compound; space group; system; functional; remark; CBM effective mass [m₀]
Cs3MoO3H3; R3; -1% uniaxial strain along [1-100]; DFT-HSE06; -; 1.01
RhLiCs2F6; Fm-3m, no. 225; -; MGGAC; -; 2.96
C4H9PO4S; Pc; +1% uniaxial strain along [001]; HSE06+D3(BJ); doubtful; 2.95
C5H9Br4Hg2NO2; P1, no. 1; in the C5H9Cl4Hg2NO2 lattice; GAM; -; 0.72
NbScSrBaO6; R3, no. 146; -; DFT-HSE06; -; 0.66
TaCs3Se3Te; Cmc2_1, no. 36; -; DFT-r2SCAN; -; 1.00
BaKSb; P-62m, no. 189; -; DFT-r2SCAN; -; 0.26
Ba2CaMgCd2Sb2As2; Cm; -; DFT (LDA); doubtful; 0.29
C22H24Se4; P-1; on the lattice of C22H24S4; r2SCAN+D3(BJ); doubtful; 6.70
Ga4N3F3; Cm, no. 8; -; DFT-PBEsol; -; 0.17
B7As3Sb4; R3, no. 146; (0001)-plane biaxial strain: -3.6%; DFT-PBEsol; -; 0.33
beta-V2Mg2O7; -; [010] axis strained uniaxially by -1%; DFT-PBEsol; -; 5.46